DFT results

According to rev-vdW-DF2, an adlayer of SiF on Rh(111) (1.01 nm² cell) has a work function (1.0 per nm²) of 5.61 eV, a mean Bader charge per adsorbate (1.0 per nm²) of 0.81 e, a work function (4.0 per nm²) of 5.87 eV, a mean Bader charge per adsorbate (4.0 per nm²) of 0.85 e, a work function (6.0 per nm²) of 5.96 eV and a mean Bader charge per adsorbate (6.0 per nm²) of 0.85 e.
According to PBEsol on rescaled r2SCAN geometries, a free-standing (100) nanofilm (thickness 0.18 nm) of Cu (space group No. 225) (1 monolayer) (remark: this method missed its lab check on elements' work functions) has a work function of 5.09 eV.
At the r2SCAN+rVV10 level, pseudomorphic Mo on Pd(110) (1 monolayer) (remark: the program warned about an electronic state; the slab's magnetism may be an artefact) shows a work function of 4.15 eV, a shortest distance from the first layer to substrate Pd of 2.54 Å, a Bader charge per atom of the first layer of 0.62 e, a magnitude of the top layer's Hirshfeld spin moment per atom of 0.05 μB and a top layer's d-band centre relative to the Fermi level of -0.46 eV.
According to PBEsol on rescaled r2SCAN geometries, a free-standing 0.44 nm diameter [100] nanowire of Mo (space group Im-3m) (3 atoms per repeat) (remark: this method missed its lab check on elements' work functions; partly reconstructed from the ideal cut) has a work function of 3.77 eV.
According to r2SCAN+rVV10, pseudomorphic Nb on Pd(110) (3 monolayers) (remark: the slab's magnetism may be an artefact) has a work function of 3.81 eV, a shortest distance from the first layer to substrate Pd of 2.71 Å, a Bader charge per atom of the first layer of 0.77 e, a magnitude of the top layer's Hirshfeld spin moment per atom of 0.42 μB and a top layer's d-band centre relative to the Fermi level of 0.76 eV.
According to r2SCAN, a free-standing wire, 0.46 nm across and running along [2-1-10], of VSi2 (space group No. 180) (V2Si4 per period, 6 atoms in total) (remark: this method missed its lab check on elements' work functions; magnetic here, unlike the bulk, perhaps spuriously; counted from a Fermi level inside its gap) has a work function of 4.53 eV.
At the rev-vdW-DF2 level, an adlayer of Cp on W(110) (surface cell area 1.14 nm²) shows a work function (0.9 per nm²) of 4.28 eV, a mean Bader charge per adsorbate (0.9 per nm²) of -1.03 e, a work function (1.8 per nm²) of 3.75 eV, a mean Bader charge per adsorbate (1.8 per nm²) of -1.12 e, a work function (3.5 per nm²) of 3.56 eV and a mean Bader charge per adsorbate (3.5 per nm²) of -1.23 e.
According to rev-vdW-DF2, CN-covered Co/Si-terminated CoSi2(110) (surface cell area 1.21 nm²) has a work function (6.6 per nm²) of 5.96 eV, a mean Bader charge per adsorbate (6.6 per nm²) of -1.02 e, a work function (8.2 per nm²) of 6.61 eV, a mean Bader charge per adsorbate (8.2 per nm²) of -0.92 e, a work function (9.9 per nm²) of 7.58 eV and a mean Bader charge per adsorbate (9.9 per nm²) of -0.82 e.
At the RPBE on rescaled r2SCAN geometries level, a free-standing wire, 0.46 nm across and running along [100], of Al3Sc (space group No. 221) (Al3Sc per period, 4 atoms in total) (remark: this method missed its lab check on elements' work functions) shows a work function of 3.58 eV.
At the rev-vdW-DF2 level, an adlayer of C2H4 on Ir(211) (1.09 nm² cell) (remark: a forced packing, past saturation) shows a work function (7.3 per nm²) of 4.30 eV, a mean Bader charge per adsorbate (7.3 per nm²) of -0.20 e, a work function (8.2 per nm²) of 4.08 eV and a mean Bader charge per adsorbate (8.2 per nm²) of -0.20 e.
At the r2SCAN+rVV10 level, pseudomorphic Al on W(100) (3 monolayers) (remark: the slab's magnetism may be an artefact) shows a work function of 4.62 eV, a shortest distance from the first layer to substrate W of 2.67 Å, a Bader charge per atom of the first layer of 1.15 e and a magnitude of the top layer's Hirshfeld spin moment per atom of 0.00 μB.
According to rev-vdW-DF2, an adlayer of atomic Cl on Pt(111) (1.29 nm² cell) (remark: the surface itself rearranges; lies above a mixture of thinner and denser layers in rev-vdW-DF2) has a work function (12.4 per nm²) of 6.36 eV and a mean Bader charge per adsorbate (12.4 per nm²) of -0.22 e.
According to rev-vdW-DF2, AlF-covered Al-terminated Al3Ta(110) (surface cell area 1.4 nm²) (remark: lies above a mixture of thinner and denser layers in rev-vdW-DF2) has a work function (2.2 per nm²) of 4.50 eV, a mean Bader charge per adsorbate (2.2 per nm²) of -0.15 e, a work function (4.3 per nm²) of 5.09 eV and a mean Bader charge per adsorbate (4.3 per nm²) of -0.09 e.
At the r2SCAN+rVV10 level, initially unpassivated ruthenium (0001) surface with oxygen adsorbed to an areal density of 7.9 atoms/nm² (0.76 nm² surface cell) (remark: this method missed its lab check on level shifts) shows a work function of 5.89 eV and a change in work function from the unmodified surface of 0.81 eV.
At the PBEsol on rescaled r2SCAN geometries level, a free-standing wire, 1.31 nm across and running along [100], of Ag (space group No. 225) (32-atom repeat unit) (remark: this method missed its lab check on elements' work functions) shows a work function of 4.29 eV.
According to PBEsol on rescaled r2SCAN geometries, a free-standing wire, 0.8 nm across and running along [100], of CuAl2 (space group No. 140) (Al14Cu7 per period, 21 atoms in total) (remark: this method missed its lab check on elements' work functions) has a work function of 4.19 eV.
According to rev-vdW-DF2, NO on Ni(111) (surface cell area 0.85 nm²) has a work function (14.2 per nm²) of 5.87 eV, a mean Bader charge per adsorbate (14.2 per nm²) of -0.37 e, a work function (15.3 per nm²) of 6.38 eV and a mean Bader charge per adsorbate (15.3 per nm²) of -0.41 e.
At the rev-vdW-DF2 level, CH3O-covered Ni-terminated δ-Ni2Si(100), indexed with b < a < c (surface cell area 1.05 nm²) shows a work function (1.0 per nm²) of 4.55 eV, a mean Bader charge per adsorbate (1.0 per nm²) of -0.75 e, a work function (2.9 per nm²) of 3.96 eV, a mean Bader charge per adsorbate (2.9 per nm²) of -0.76 e, a work function (3.8 per nm²) of 3.76 eV and a mean Bader charge per adsorbate (3.8 per nm²) of -0.76 e.
At the r2SCAN+rVV10 level, epitaxial V strained to the in-plane lattice of Pt(110) (3 monolayers) (remark: the slab's magnetism may be an artefact) shows a work function of 4.06 eV, a shortest distance from the first layer to substrate Pt of 2.59 Å, a Bader charge per atom of the first layer of 0.80 e, a magnitude of the top layer's Hirshfeld spin moment per atom of 2.01 μB and a top layer's d-band centre relative to the Fermi level of 0.82 eV.
According to rev-vdW-DF2, an adlayer of NH on Al-terminated RuAl(100) (1.07 nm² cell) has a work function (0.9 per nm²) of 3.46 eV, a mean Bader charge per adsorbate (0.9 per nm²) of -1.44 e, a work function (3.7 per nm²) of 3.64 eV, a mean Bader charge per adsorbate (3.7 per nm²) of -1.41 e, a work function (5.6 per nm²) of 3.83 eV and a mean Bader charge per adsorbate (5.6 per nm²) of -1.41 e.
According to r2SCAN+rVV10, initially bare RuO2(110), after replacing 3.4 O per nm² by 2 Cl each (1.18 nm² cell) (remark: its electronic state is in doubt) has a work function of 6.53 eV and a change in work function from the unmodified surface of 0.85 eV.
At the rev-vdW-DF2 level, an adlayer of CH on Al/Rh-terminated RhAl(110) (1.01 nm² cell) shows a work function (1.0 per nm²) of 4.95 eV, a mean Bader charge per adsorbate (1.0 per nm²) of -1.43 e, a work function (4.0 per nm²) of 4.77 eV, a mean Bader charge per adsorbate (4.0 per nm²) of -1.44 e, a work function (5.9 per nm²) of 4.62 eV and a mean Bader charge per adsorbate (5.9 per nm²) of -1.20 e.
At the rev-vdW-DF2 level, an adlayer of CH3CH(CH3)O on Si/Ti-terminated C54-TiSi2(131) (axes a < b < c) (1.11 nm² cell) (remark: the surface itself rearranges; at best metastable in rev-vdW-DF2; a forced packing, past saturation; may be far too high, as forms that rebuild the surface were set aside) shows a work function (7.2 per nm²) of 2.88 eV and a mean Bader charge per adsorbate (7.2 per nm²) of -0.74 e.
At the rev-vdW-DF2 level, (CH3)3CN adlayer on the Si-terminated WSi2(112) surface (tetragonal phase) (surface cell area 1.66 nm²) (remark: the surface itself rearranges; a forced packing, past saturation) shows a work function (4.8 per nm²) of 3.62 eV and a mean Bader charge per adsorbate (4.8 per nm²) of -1.37 e.
At the r2SCAN+rVV10 level, an otherwise bare NiSi(010) slab (Pnma, with b the smallest lattice parameter) carrying 14.2 Br adatoms per nm² (1.13 nm² surface cell) (remark: a rebuilt layer, which a real surface needn't reach; the starting surface has a lower form) shows a work function of 5.74 eV and a change in work function from the unmodified surface of 0.96 eV.
According to r2SCAN+rVV10, V grown pseudomorphically on clean θ-TaN(0001) with Ta termination (1-ML overlayer) (remark: the slab's magnetism may be an artefact) has a work function of 3.68 eV, a shortest distance from the first layer to substrate Ta of 2.76 Å, a Bader charge per atom of the first layer of 0.11 e, a magnitude of the top layer's Hirshfeld spin moment per atom of 2.61 μB and a top layer's d-band centre relative to the Fermi level of 1.02 eV.
At the r2SCAN level, a free-standing wire, 1.21 nm across and running along [110], of TiN (space group No. 225) (Ti18N18 per period, 36 atoms in total) (remark: this method missed its lab check on elements' work functions; magnetic here, unlike the bulk, perhaps spuriously) shows a work function of 4.07 eV.
According to r2SCAN, a free-standing wire, 1.5 nm across and running along [0001], of Os (space group No. 194) (54-atom repeat unit) (remark: this method missed its lab check on elements' work functions; magnetic here, unlike the bulk, perhaps spuriously) has a work function of 4.99 eV.
At the r2SCAN+rVV10 level, a pseudomorphic Mo overlayer on bare WC(0001)-W (2 monolayers) shows a work function of 4.20 eV, a shortest distance from the first layer to substrate W of 2.82 Å, a Bader charge per atom of the first layer of 0.10 e, a magnitude of the top layer's Hirshfeld spin moment per atom of 0.00 μB and a top layer's d-band centre relative to the Fermi level of -0.13 eV.
At the rev-vdW-DF2 level, an adlayer of TaCp on N-terminated ε-TaN(10-11) (surface cell area 1.12 nm²) shows a work function (3.6 per nm²) of 3.76 eV, a mean Bader charge per adsorbate (3.6 per nm²) of 0.65 e, a work function (4.5 per nm²) of 3.37 eV and a mean Bader charge per adsorbate (4.5 per nm²) of 0.31 e.
According to r2SCAN+rVV10, pseudomorphic Ir on Mo(100) (3 monolayers) (remark: the slab's magnetism may be an artefact) has a work function of 5.09 eV, a shortest distance from the first layer to substrate Mo of 2.57 Å, a Bader charge per atom of the first layer of -0.63 e, a magnitude of the top layer's Hirshfeld spin moment per atom of 0.80 μB and a top layer's d-band centre relative to the Fermi level of -2.13 eV.
At the rev-vdW-DF2 level, the CHC adlayer on the Si-terminated HfSi(210) surface (b < c < a) (surface cell area 1.07 nm²) (remark: at best metastable in rev-vdW-DF2; a forced packing, past saturation) shows a work function (9.4 per nm²) of 4.00 eV and a mean Bader charge per adsorbate (9.4 per nm²) of -1.37 e.